r2SCAN predicts that WRe4OsC3 (space group P63mc) has a G-modulus of 280 GPa and an elastic modulus (E) of 687 GPa.

r2SCAN predicts that NaCoH4 (space group Imma) has a G-modulus of 29 GPa and an elastic modulus (E) of 74 GPa.

r²SCAN+U predicts that Ti3V10O16 (space group Pm-3n) has a G-modulus of 91 GPa and an elastic modulus (E) of 233 GPa.

r2SCAN predicts that Mo3MnIr12 (space group P-6m2) has a G-modulus of 183 GPa and an elastic modulus (E) of 466 GPa.

r2SCAN gives BaCuScS3 (space group Cmcm) a G-modulus of 39 GPa and an elastic modulus (E) of 98 GPa.

r2SCAN predicts that CaIn2 (space group P6_3/mmc) has a G-modulus of 34 GPa and an elastic modulus (E) of 82 GPa.

r2SCAN gives NbSn (space group P2_13) a G-modulus of 46 GPa and an elastic modulus (E) of 124 GPa.

r2SCAN predicts that MnFeAl2 (space group I4/mmm) has a G-modulus of 71 GPa and an elastic modulus (E) of 177 GPa.